Relaxed structures from a DFT study of O on N's site at the threading screw (c-type) dislocation in AlN (P63mc)

They can include metastable forms and reference structures, such as a clean host or a free molecule. Learned potentials proposed many of the starting structures, and made any amorphous part.

The defect in the dipole's cell (Al336N335O, charge -1), relaxed in r2SCAN:
672
Lattice="17.0646 -18.8737 2.4891 20.2065 18.8737 -2.4891 0 0 9.9566" pbc="T T T"
N 26.644 11.686 -1.412
N 17.37 11.684 -1.307
N 15.821 14.357 -1.264
N 20.46 11.692 -1.189
N 23.554 11.694 -1.226
N 18.906 14.406 -1.061
Al 14.228 9.902 -1.019
N 22.007 14.402 -1.024
Al 26.669 9.88 -0.875
Al 15.801 7.229 -0.825
Al 25.115 7.187 -0.766
Al 17.35 9.89 -0.755
Al 15.785 12.56 -0.795
N 20.444 17.105 -0.751
Al 18.902 7.191 -0.651
Al 23.562 9.885 -0.69
Al 25.119 12.577 -0.665
Al 17.35 4.507 -0.566
Al 23.573 4.483 -0.558
Al 22.012 7.185 -0.633
Al 20.455 9.885 -0.647
Al 18.898 12.584 -0.597
Al 22.008 12.581 -0.556
Al 20.458 4.494 -0.486
Al 17.33 15.265 -0.45
Al 20.449 15.273 -0.351
N 34.344 1.803 -0.195
N 4.909 4.508 -0.095
Al 1.793 0.884 0.121
Al 4.893 0.885 0.109
N 7.977 4.619 0.102
Al 14.118 -0.918 0.194
Al 26.528 -0.939 0.177
Al 35.944 0.879 0.183
N 9.332 2.079 0.178
N 32.836 4.515 0.243
Al 7.938 0.933 0.261
N 31.126 1.789 0.321
Al 32.792 0.859 0.38
N 9.598 7.215 0.4
Al 15.769 -3.576 0.488
Al 29.568 -1.518 0.525
Al 6.451 3.601 0.492
N 11.159 9.911 0.538
N 11.067 -4.497 0.605
N 11.157 4.511 0.589
N 29.758 -4.507 0.655
Al 11.064 1.506 0.674
N 29.703 4.528 0.663
Al 12.666 -3.523 0.825
Al 7.98 6.357 0.809
N 12.709 7.215 0.759
Al 26.595 -6.349 0.866
Al 28.043 -3.783 0.873
Al 9.447 3.778 0.887
N 28.181 7.203 0.867
N 14.258 9.92 0.883
N 12.873 1.968 1.037
Al 31.305 3.598 0.96
N 26.631 9.883 1.025
N 7.979 -4.483 1.066
N 31.338 -1.881 1.132
N 28.124 1.834 1.107
N 26.594 4.518 1.073
N 14.282 4.561 1.093
N 15.816 7.22 1.076
N 25.076 7.198 1.132
N 17.361 9.908 1.143
N 15.806 12.627 1.097
Al 11.132 -6.282 1.184
N 9.561 -1.734 1.234
Al 11.119 6.314 1.166
N 18.902 7.186 1.249
N 23.541 9.899 1.21
N 25.092 12.598 1.237
Al 9.571 -8.989 1.322
Al 29.733 -6.275 1.27
N 17.346 4.478 1.334
N 23.537 4.477 1.345
Al 29.772 6.297 1.28
N 21.994 7.185 1.268
Al 12.674 9.014 1.316
N 20.452 9.896 1.253
N 18.909 12.609 1.301
N 22 12.602 1.343
N 4.902 -4.475 1.362
N 20.443 4.473 1.415
N 17.362 15.32 1.439
Al 9.565 -3.617 1.521
N 6.427 -1.773 1.543
N 25.072 1.775 1.502
Al 28.183 3.651 1.508
Al 28.219 8.985 1.464
Al 14.218 11.719 1.484
N 20.453 15.303 1.547
Al 8.016 -6.3 1.558
N 15.771 1.753 1.57
N 21.989 1.768 1.642
Al 12.705 3.689 1.556
Al 26.653 6.304 1.617
Al 14.236 6.353 1.573
Al 15.784 9.019 1.625
Al 31.296 -3.61 1.664
N 3.347 -1.77 1.694
N 34.367 -1.757 1.715
Al 29.629 1.031 1.707
N 18.882 1.77 1.651
Al 25.104 8.983 1.713
Al 26.653 11.652 1.671
Al 17.335 6.302 1.808
Al 23.555 6.288 1.839
Al 18.893 8.992 1.803
Al 22.002 8.986 1.833
Al 17.335 11.701 1.766
Al 15.746 14.433 1.779
Al 6.468 -3.609 1.93
Al 15.775 3.612 1.907
Al 25.109 3.602 1.908
Al 20.447 6.291 1.9
Al 20.447 11.685 1.887
Al 23.555 11.682 1.852
N 17.299 -0.928 1.978
N 20.415 -0.924 1.953
N 23.505 -0.932 1.96
N 26.517 -0.935 2.039
O 29.198 -0.668 1.979
N 1.793 0.924 2.022
N 4.897 0.932 2.015
Al 18.885 14.383 2.019
Al 3.356 -3.602 2.098
N 14.094 -0.972 2.114
N 7.944 0.946 2.126
Al 26.604 0.904 2.127
N 35.948 0.928 2.078
Al 18.888 3.602 2.058
Al 22.001 3.596 2.058
Al 22.002 14.377 2.054
N 18.869 -3.611 2.244
N 21.981 -3.615 2.247
Al 7.878 -0.881 2.237
Al 10.666 -0.707 2.211
Al 14.141 0.951 2.181
Al 17.321 0.913 2.322
Al 20.44 0.91 2.34
Al 23.551 0.909 2.303
N 32.797 0.925 2.277
Al 20.442 17.07 2.316
N 18.86 -14.378 2.355
N 20.427 -6.297 2.426
N 15.752 -3.615 2.384
N 25.093 -3.62 2.376
Al 32.714 -0.987 2.387
Al 1.792 -0.91 2.409
Al 4.889 -0.91 2.357
Al 35.935 -0.913 2.428
N 10.973 1.009 2.438
N 6.47 3.625 2.398
N 15.737 -14.381 2.461
N 17.311 -11.69 2.53
N 20.422 -11.68 2.493
N 18.87 -8.991 2.521
N 21.978 -8.979 2.547
N 17.317 -6.298 2.488
N 23.543 -6.304 2.512
N 23.52 -11.643 2.607
N 15.766 -9 2.639
Al 18.869 -1.779 2.646
Al 21.972 -1.781 2.645
N 14.201 -11.674 2.711
N 25.101 -8.988 2.725
N 14.209 -6.335 2.693
N 12.637 -3.676 2.73
N 28.195 -3.625 2.712
Al 15.742 -1.764 2.72
Al 25.046 -1.776 2.737
Al 3.346 1.781 2.699
N 9.552 3.703 2.747
N 8.024 6.332 2.709
N 26.654 -6.303 2.764
Al 6.43 1.789 2.788
N 31.319 3.733 2.832
Al 17.309 -15.298 2.909
Al 20.416 -15.295 2.875
N 12.645 -8.986 2.895
Al 20.429 -4.477 2.893
Al 28.086 -1.747 2.926
Al 34.396 1.752 2.861
Al 18.872 -12.598 3.048
N 11.082 -11.67 3.008
Al 17.328 -4.477 2.958
Al 23.535 -4.48 2.963
Al 4.903 4.487 2.98
Al 14.2 -15.304 3.092
Al 21.968 -12.583 3.088
Al 20.425 -9.886 3.109
Al 18.881 -7.183 3.065
Al 21.977 -7.174 3.084
N 11.085 -6.297 3.085
Al 9.491 1.858 3.055
N 11.16 6.286 3.067
Al 15.769 -12.6 3.158
Al 17.331 -9.9 3.152
Al 23.516 -9.863 3.219
N 9.535 -8.984 3.221
Al 15.79 -7.203 3.195
N 29.785 -6.224 3.174
Al 14.243 -4.534 3.175
Al 26.629 -4.476 3.232
Al 7.975 4.53 3.233
N 29.741 6.314 3.178
N 12.712 8.981 3.216
Al 14.229 -9.89 3.337
Al 25.079 -7.181 3.258
Al 12.726 -1.953 3.315
Al 32.903 4.547 3.314
Al 12.671 -12.581 3.405
N 9.424 -3.721 3.39
Al 31.423 1.977 3.361
N 28.106 3.731 3.391
N 28.193 8.994 3.364
N 14.27 11.684 3.38
Al 26.638 -9.861 3.468
Al 12.68 -7.198 3.483
N 7.957 -6.326 3.459
N 29.703 1.343 3.497
N 12.673 3.533 3.455
N 14.251 6.28 3.468
N 26.615 6.324 3.519
Al 9.566 7.204 3.47
N 15.81 8.983 3.524
Al 11.123 -9.891 3.631
Al 28.197 -7.153 3.57
N 31.325 -3.405 3.578
N 25.084 8.992 3.614
Al 11.128 9.905 3.615
N 26.637 11.672 3.572
Al 11.102 -4.511 3.672
Al 11.076 4.506 3.686
Al 29.768 4.512 3.745
N 17.35 6.272 3.707
N 23.539 6.274 3.741
N 18.911 8.973 3.702
N 22.001 8.981 3.734
N 17.381 11.672 3.66
N 15.872 14.36 3.662
Al 9.567 -7.207 3.842
Al 29.734 -4.401 3.76
N 6.428 -3.574 3.839
N 10.961 -1.367 3.804
N 15.789 3.567 3.799
N 25.081 3.574 3.815
N 20.448 6.271 3.8
Al 12.665 7.202 3.847
N 20.463 11.688 3.789
N 23.553 11.697 3.753
Al 28.218 7.198 3.94
N 18.926 14.392 3.92
N 3.34 -3.571 3.998
N 26.601 0.875 3.99
N 18.89 3.574 3.957
N 21.989 3.57 3.958
Al 14.227 9.897 3.962
N 22.017 14.402 3.955
N 7.9 -0.865 4.083
N 14.134 0.871 4.096
Al 28.06 2 4.092
Al 14.204 4.496 4.147
Al 26.663 9.874 4.108
Al 7.967 -4.593 4.182
Al 9.286 -2.052 4.214
N 17.315 0.88 4.215
N 20.436 0.881 4.24
N 23.541 0.875 4.205
Al 26.634 4.559 4.193
Al 15.779 7.197 4.153
Al 25.099 7.204 4.218
Al 17.346 9.879 4.218
Al 15.807 12.561 4.155
N 20.488 17.105 4.219
N 1.792 -0.878 4.307
N 4.878 -0.876 4.256
N 35.956 -0.869 4.319
N 32.801 -0.841 4.311
Al 12.477 1.777 4.258
Al 18.892 7.185 4.324
Al 22.003 7.186 4.346
Al 20.452 9.882 4.33
Al 23.557 9.89 4.29
Al 25.119 12.58 4.314
Al 4.901 -4.503 4.44
Al 17.322 4.496 4.41
Al 23.557 4.49 4.424
Al 18.904 12.574 4.38
Al 22.01 12.582 4.422
N 18.895 -1.809 4.545
N 22.006 -1.811 4.546
Al 20.445 4.492 4.492
Al 17.361 15.261 4.515
N 15.808 -1.821 4.615
N 25.138 -1.811 4.64
N 3.371 1.809 4.599
Al 15.718 1.807 4.591
Al 25.127 1.791 4.61
Al 20.465 15.273 4.621
Al 6.43 -1.807 4.68
Al 34.373 -1.796 4.744
N 6.51 1.81 4.689
Al 18.876 1.807 4.72
Al 22.003 1.802 4.721
N 17.31 -15.266 4.809
N 20.423 -15.263 4.776
N 20.443 -4.498 4.794
N 28.308 -1.874 4.766
Al 3.344 -1.807 4.778
Al 31.155 -1.561 4.826
N 34.43 1.821 4.763
N 18.875 -12.58 4.949
N 17.333 -4.505 4.858
N 23.567 -4.503 4.866
N 9.689 1.86 4.912
N 4.932 4.498 4.883
N 14.194 -15.268 4.989
N 21.984 -12.569 4.989
N 20.434 -9.884 5.01
N 18.884 -7.195 4.966
N 21.996 -7.187 4.985
Al 17.354 -0.879 5.049
Al 20.452 -0.883 5.03
Al 23.569 -0.88 5.046
N 15.76 -12.579 5.058
N 17.328 -9.898 5.053
N 23.544 -9.872 5.118
N 15.789 -7.225 5.094
N 14.268 -4.611 5.071
N 26.701 -4.513 5.121
N 12.916 -2.07 5.147
Al 26.771 -0.936 5.107
Al 1.811 0.884 5.101
Al 4.928 0.882 5.098
N 8.053 4.518 5.123
Al 17.302 -17.097 5.22
N 14.213 -9.874 5.236
N 25.114 -7.198 5.155
Al 14.312 -0.923 5.221
Al 8.122 0.926 5.191
Al 35.979 0.88 5.168
N 31.504 2.044 5.197
N 32.883 4.587 5.214
N 12.662 -12.531 5.299
Al 18.895 -3.576 5.322
Al 22.001 -3.577 5.323
Al 18.868 -14.397 5.432
N 26.672 -9.88 5.366
N 12.651 -7.201 5.385
Al 15.796 -3.592 5.449
Al 32.905 0.921 5.37
Al 29.898 1.054 5.421
N 9.608 7.196 5.368
Al 15.766 -14.4 5.538
N 11.094 -9.88 5.53
N 28.247 -7.189 5.467
Al 20.438 -6.274 5.505
Al 25.112 -3.578 5.46
Al 6.474 3.583 5.485
N 11.156 9.88 5.514
Al 17.329 -11.699 5.608
Al 20.423 -11.687 5.571
Al 18.883 -8.985 5.598
Al 21.977 -8.972 5.628
Al 17.343 -6.284 5.562
Al 23.542 -6.275 5.594
N 11.091 -4.498 5.57
N 11.178 4.505 5.58
N 29.746 4.52 5.648
Al 23.513 -11.665 5.693
Al 15.797 -9 5.72
N 9.539 -7.196 5.743
N 29.85 -4.472 5.657
Al 11.188 -1.493 5.651
N 12.706 7.194 5.745
Al 14.238 -11.67 5.789
Al 25.084 -8.978 5.802
Al 14.27 -6.345 5.786
Al 26.648 -6.281 5.831
Al 28.213 -3.503 5.796
Al 9.578 3.534 5.807
Al 8.017 6.298 5.78
N 28.187 7.208 5.84
Al 12.802 -3.766 5.859
N 28.175 1.836 5.923
N 14.263 9.883 5.861
Al 12.68 -8.992 5.972
N 9.378 -1.955 6.025
Al 31.387 3.684 5.987
N 14.271 4.491 6.03
N 15.813 7.19 6.049
N 26.644 9.901 6.007
Al 11.125 -11.676 6.091
Al 11.131 -6.299 6.149
N 7.968 -4.548 6.086
N 26.648 4.501 6.09
N 25.091 7.194 6.117
N 17.377 9.867 6.118
N 15.861 12.521 6.057
Al 29.743 -6.256 6.25
N 12.689 1.746 6.195
Al 11.115 6.29 6.156
Al 29.776 6.298 6.246
N 18.91 7.173 6.226
N 22.004 7.178 6.248
N 20.461 9.887 6.232
N 23.55 9.898 6.19
N 25.106 12.608 6.213
Al 9.574 -8.992 6.298
N 4.904 -4.469 6.34
N 17.35 4.477 6.313
N 23.561 4.46 6.325
Al 12.674 8.993 6.294
N 18.924 12.588 6.283
N 22.012 12.6 6.322
N 20.456 4.468 6.394
Al 28.226 8.99 6.442
Al 14.235 11.677 6.449
N 17.384 15.284 6.425
Al 9.546 -3.675 6.544
N 25.163 1.721 6.515
N 15.822 1.779 6.495
Al 12.683 3.627 6.487
Al 28.251 3.569 6.512
Al 14.232 6.306 6.527
N 20.473 15.3 6.521
Al 8.012 -6.34 6.561
N 31.57 -1.832 6.62
N 34.52 -1.775 6.64
N 6.481 -1.744 6.576
N 18.905 1.77 6.622
N 22.02 1.761 6.623
Al 26.674 6.296 6.605
Al 15.788 8.992 6.598
Al 26.677 11.683 6.649
Al 31.377 -3.666 6.677
N 3.373 -1.765 6.679
Al 25.117 8.987 6.692
Al 17.367 11.645 6.748
Al 17.34 6.296 6.786
Al 23.569 6.278 6.817
Al 18.906 8.974 6.782
Al 22.013 8.98 6.811
Al 23.57 11.684 6.829
Al 15.853 14.255 6.794
Al 6.476 -3.603 6.909
N 20.452 -0.925 6.931
N 23.575 -0.94 6.941
Al 15.783 3.614 6.885
Al 25.145 3.573 6.883
Al 20.457 6.284 6.879
Al 20.463 11.676 6.867
N 26.793 -1.041 7.031
N 17.349 -0.927 6.955
N 1.812 0.926 7.002
N 4.939 0.934 6.994
Al 18.898 3.601 7.033
Al 22.018 3.59 7.038
Al 18.916 14.366 6.994
Al 22.021 14.375 7.031
N 17.317 -17.065 7.122
Al 3.366 -3.599 7.08
N 14.307 -0.935 7.085
Al 26.8 0.879 7.106
N 35.963 0.927 7.075
N 8.148 0.98 7.112
N 18.886 -3.611 7.223
N 21.998 -3.618 7.222
Al 8.113 -0.942 7.18
Al 30.29 -0.543 7.223
Al 11.573 0.732 7.175
Al 14.368 0.892 7.194
N 18.874 -14.378 7.333
Al 4.933 -0.907 7.339
Al 17.362 0.914 7.295
Al 20.464 0.909 7.317
Al 23.595 0.901 7.284
N 32.845 0.929 7.255
Al 20.478 17.062 7.307
N 15.758 -14.368 7.438
N 20.434 -6.3 7.405
N 15.776 -3.617 7.355
N 25.114 -3.64 7.355
N 11.283 -0.984 7.405
Al 1.824 -0.909 7.389
Al 33.057 -0.909 7.374
Al 36.017 -0.915 7.416
N 6.49 3.62 7.381
N 17.32 -11.686 7.509
N 20.432 -11.685 7.472
N 18.877 -8.992 7.5
N 21.986 -8.99 7.527
N 17.327 -6.301 7.464
N 23.547 -6.309 7.493
N 23.542 -11.678 7.59
N 15.773 -8.991 7.62
Al 18.901 -1.779 7.627
Al 22.008 -1.783 7.619
N 14.217 -11.65 7.689
N 25.101 -9.007 7.699
N 26.656 -6.352 7.72
N 14.225 -6.321 7.687
N 12.696 -3.69 7.718
N 28.225 -3.721 7.696
Al 15.817 -1.781 7.741
Al 25.134 -1.785 7.675
Al 3.369 1.783 7.673
Al 6.5 1.771 7.724
N 9.606 3.686 7.713
N 8.035 6.339 7.672
Al 17.322 -15.296 7.886
Al 20.43 -15.296 7.853
N 12.648 -8.976 7.873
Al 17.343 -4.482 7.933
Al 20.441 -4.478 7.871
Al 23.542 -4.482 7.946
N 29.683 1.056 7.921
Al 34.394 1.777 7.86
N 31.313 3.661 7.886
Al 18.878 -12.598 8.027
N 11.091 -11.656 7.992
Al 18.886 -7.185 8.044
Al 12.757 -1.843 8.019
Al 4.912 4.479 7.961
Al 14.219 -15.285 8.057
Al 15.776 -12.591 8.135
Al 21.978 -12.595 8.069
Al 17.335 -9.897 8.133
Al 20.429 -9.891 8.088
Al 21.981 -7.182 8.063
N 11.09 -6.272 8.051
N 29.78 -6.314 8.149
N 11.162 6.305 8.058
N 29.736 6.297 8.147
Al 23.524 -9.887 8.194
N 9.539 -8.966 8.2
Al 15.8 -7.198 8.183
Al 25.076 -7.204 8.228
Al 14.273 -4.518 8.202
Al 26.625 -4.542 8.17
Al 28.16 -1.976 8.215
Al 8.001 4.541 8.162
N 12.713 8.99 8.194
Al 14.236 -9.875 8.318
Al 31.224 1.853 8.312
Al 9.517 1.963 8.301
Al 32.899 4.512 8.309
N 28.194 8.987 8.342
Al 12.693 -12.546 8.389
Al 26.634 -9.886 8.443
N 9.576 -3.518 8.443
N 28.174 3.556 8.419
N 12.822 3.731 8.357
N 14.29 6.335 8.428
N 14.263 11.686 8.352
Al 12.683 -7.187 8.456
N 7.997 -6.268 8.456
N 31.456 -3.817 8.529
N 26.64 6.283 8.5
Al 9.566 7.204 8.454
N 15.819 9.002 8.5
Al 11.125 -9.879 8.612
Al 28.185 -7.195 8.551
Al 11.145 4.519 8.645
N 25.095 8.983 8.591
Al 11.123 9.895 8.595
Al 11.174 -4.492 8.668
Al 29.755 -4.525 8.724
N 29.9 -1.466 8.711
Al 29.761 4.505 8.728
N 17.361 6.283 8.689
N 23.548 6.267 8.716
N 18.913 8.979 8.684
N 22.005 8.98 8.712
Al 9.584 -7.188 8.833
N 6.46 -3.559 8.8
N 11.281 1.382 8.776
N 15.818 3.581 8.795
N 25.091 3.551 8.777
N 20.456 6.273 8.779
Al 12.681 7.215 8.814
N 18.907 3.575 8.933
N 22 3.569 8.936
Al 28.221 7.19 8.924
N 3.361 -3.571 8.978
N 26.682 0.812 9.022
N 14.342 0.874 9.042
Al 8.049 -4.486 9.14
N 8.119 -0.862 9.096
Al 28.346 1.754 9.129
Al 26.671 4.487 9.139
Al 14.282 4.601 9.145
Al 31.565 -2.075 9.22
N 4.936 -0.873 9.232
N 32.98 -0.883 9.225
N 17.366 0.88 9.195
N 20.452 0.879 9.216
N 23.555 0.868 9.178
Al 12.96 2.062 9.18
Al 9.78 -1.766 9.257
N 1.82 -0.88 9.289
N 35.999 -0.885 9.317
Al 4.933 -4.493 9.415
N 18.859 -1.809 9.527
N 21.963 -1.818 9.516
Al 6.537 -1.8 9.596
N 15.726 -1.806 9.643
N 25.025 -1.848 9.563
N 3.345 1.811 9.573
N 6.436 1.827 9.62
Al 15.818 1.814 9.63
Al 25.162 1.785 9.557
Al 3.383 -1.806 9.75
Al 18.906 1.81 9.705
Al 22.019 1.802 9.696
N 17.315 -15.262 9.787
N 20.432 -15.262 9.753
N 17.304 -4.498 9.836
N 20.421 -4.501 9.772
N 23.529 -4.517 9.845
Al 34.45 -1.826 9.775
N 18.873 -12.579 9.928
N 18.87 -7.192 9.946
N 12.545 -1.852 9.877
N 14.199 -15.262 9.96
N 15.759 -12.576 10.037
N 21.985 -12.577 9.969
N 17.318 -9.89 10.033
N 20.428 -9.886 9.989
N 21.979 -7.194 9.962
N 27.877 -2.136 10.035
Al 17.312 -0.877 10.039
Al 20.423 -0.883 10.009
Al 23.51 -0.888 10.013
N 23.533 -9.884 10.092
N 15.762 -7.197 10.08
N 25.08 -7.239 10.128
N 26.581 -4.644 10.064
N 14.187 -4.512 10.093
Al 17.315 -17.091 10.2
N 14.205 -9.876 10.218
N 12.654 -12.555 10.289
N 26.665 -9.887 10.346
Al 18.874 -3.576 10.3
Al 21.976 -3.58 10.302
Al 18.873 -14.396 10.41
N 12.636 -7.193 10.354
Al 25.07 -3.597 10.427
Al 15.767 -14.397 10.514
Al 20.423 -11.689 10.549
N 11.091 -9.882 10.51
N 28.222 -7.208 10.456
Al 17.328 -6.277 10.545
Al 20.426 -6.276 10.483
Al 17.326 -11.694 10.586
Al 18.877 -8.984 10.577
Al 21.971 -8.977 10.604
Al 23.525 -6.287 10.568
Al 23.514 -11.672 10.664
Al 15.783 -8.987 10.699
N 9.541 -7.189 10.73
Al 14.232 -11.677 10.77
Al 25.068 -9 10.781
Al 14.228 -6.292 10.758
Al 12.675 -8.984 10.951
Al 11.119 -11.683 11.066
N 17.291 -17.065 12.1
